[MS-PBEl] Au2CuPt [Cmmm]: formation energy from the elements = -0.04 eV/atom
[LDA+U] AuIrO2 [P63/mmc]: volume = 12.7 Å^3/atom